Calculated properties

RuRh4Al5 in P4/mmm, (110) surface, 4.2 Å thin film by BEEF-vdW => DOS within ~0.2 eV of EF 0.669 states/eV per atom
UBiTe in P4/nmm, point defect V_Bi^{0}, 24-atom cell, μi = μi(pure element) by MACE-MPA-0 (machine-learned potential) => E_form 0.67 eV
tetragonal AgTaO3 by HSE06 hybrid DFT => calculated band gap 3.22 eV
skutterudite YRu4P12, point defect Cl_P, 1-in-24 replacement by r2SCAN meta-GGA => substitution energy E_sub 0.46 eV
Hg2Zn3SeS3Te in Pm by Stillinger-Weber (force field) => bulk modulus K 79 GPa
Ni3CuAl3 in R3m, (11-20) surface, 5.3 Å film by PBEsol+DMFT => max. long-lived d moment (PM state) 0.622 Bohr magnetons, largest instantaneous d-electron local moment 1.030 Bohr magnetons, quasiparticle mass renormalization 2.103
In4P2AsSb in P3m1, (11-20) surface, 10.7 Å thin film by r2SCAN meta-GGA => average nearest-neighbor distance 2.594 angstrom, film thickness (nucleus to nucleus) 9.809 angstrom, smallest interatomic separation 2.484 angstrom
In2GaAs3 in P2_1, point defect Ga_In^{0} (site 1 of 2), 24-atom cell, μi = μi(pure element) by DFT (PBEsol) => E_form -0.11 eV
Ti5SiCN3 in Imm2 by HSE06 hybrid DFT => ΔEf -1.16 eV atom⁻¹
Au6InSb in P-6m2 by MACE-MPA-0 (machine-learned potential) => Voigt–Reuss–Hill shear modulus 6.18 GPa, VRH-averaged elastic modulus E 18.16 GPa, C11 113.1 GPa, C12 97.19 GPa, C13 98.24 GPa, C33 97.82 GPa
AgAl3 in P4/nmm, (100) surface, 12.9 Å thin film by DFT (PBEsol) => vacuum work function 4.19 eV
Sc3Pt2Ag3 in P-62m by rev-vdW-DF2 => DOS within ~0.4 eV of EF 0.600 states/eV per atom
Ca4La in R-3m by vdW-DF-C09 => DOS within ~0.2 eV of EF 1.425 states/eV per atom
TiTaCu in P4/nmm by DFT (PBEsol) => DOS within ~0.2 eV of EF 0.921 states/eV per atom, Voigt–Reuss–Hill shear modulus 66.27 GPa, VRH-averaged elastic modulus E 174.9 GPa, C11 215.3 GPa, C12 135.2 GPa, C13 127.8 GPa
Sn2TeS6 in P-31m, N substituting for S, 1 in 18 by HSE06+D3(BJ) => calculated largest gap near EF 1.236 eV, calculated gap between the highest occupied and lowest unoccupied levels 0.000 eV
CdIn2O4 in I4_1/amd, point defect Cu_Cd, 1-in-4 replacement by HSE06 hybrid DFT (remark: doubtful: it includes the strain energy of another functional's geometry) => substitution energy E_sub 1.95 eV
Na4NiTeO6 in P-1 by MVS => largest atomic spin magnetic moment 1.663 Bohr magnetons
Ni2Ge in P6_3/mmc, point defect Co_Ni (14-fold site), 1-in-24 replacement by MS-B86bl => DOS within ~0.4 eV of EF 0.581 states/eV per atom
Ti6Ni7Al16 in Fm-3m, point defect Fe_Ni (site 1 of 2), 1-in-7 replacement by r2SCAN meta-GGA => substitution energy E_sub 1.06 eV
KGaCr2O8 in C2/m, neutral K interstitial, 36-atom cell by r2SCAN meta-GGA => displacement d_max of the most displaced host atom 0.485 angstrom
Au2Ag12In5 in C2/m, (100) surface, 13.1 Å thin film by PET-OMat-S (machine-learned potential) => γ_surf 0.54 J/m2
BaCrSn2F8 in P-1, point defect In_Sn, 1-in-6 replacement by HLE16 => net spin magnetic moment per cell 11 Bohr magnetons, largest atomic spin magnetic moment 3.864 Bohr magnetons
ZrTaC2 in R-3m, vanadium atom occupying a Zr lattice site, 1-in-8 replacement by DFT (PBEsol) => substitution energy E_sub 1.68 eV
TaAl in I4_1/amd, point defect Ge_Al, 1-in-18 replacement by SevenNet-0 (machine-learned potential) => substitution energy E_sub -0.16 eV